Computed values

gas-phase reaction Ge(NH2)2(NMe2)2 → Ge(NH2)2(NMe2) + NMe2 by a collision-limit estimate on PBE0-D3(BJ) (remark: not checked against measurements) → log10 of an upper bound on the high-pressure rate constant in s⁻¹ at 200 °C -11.1, log10 of an upper bound on the high-pressure rate constant in s⁻¹ at 300 °C -5.6, log10 of an upper bound on the high-pressure rate constant in s⁻¹ at 400 °C -1.7
gaseous TaCl4(dmae)⁻, doublet, anion of: tetrachloro(2-dimethylaminoethoxo)tantalum by ωB97X-D3(BJ) → energy of zero-point vibrations 4.134 eV
adsorbate-free Mo (110) facet, surface Mo atom (bonded to H and 10 Mo, and to C of the adsorbate; level with the adsorbate-free surface's top heavy atom; one of 2 alike) beside the adsorbed product of the step Pt(MeCp)Me3 → Pt(MeCp)Me2* + Me*, surface coverage 0.89 nm⁻² by r²SCAN ΔSCF on r²SCAN+rVV10 geometries (remark: its lab check passed, but had no case like this; the product may have lower forms) → BE(Mo 3d5/2) relative to the Fermi edge with single-line experimental calibration 227.77 eV, molybdenum 3d5/2 core-electron binding energy shift (ΔCEBE) from the same level in the substrate -0.13 eV, ΔBE_initial(Mo 3d5/2) vs. substrate peak -0.02 eV, Mo 3d5/2 final-state shift vs. the substrate line -0.11 eV
O interstitial in amorphous In-Zn-O (In:Zn = 1:3), at a site where it rests at charge 0 as a peroxide ion, with O bonded to Zn at 2.07 Å, In at 2.28 Å, In at 2.41 Å, and O bonded to Zn at 2.05 Å, Zn at 2.10 Å, In at 2.22 Å, Fermi level at the conduction band minimum, against ½O2 by r²SCAN (remark: a learned potential made the glass; not checked against measurements, and a related check on crystals missed; a single hole may be bound too weakly; one site in one model) → E_form, charge state -1 0.07 eV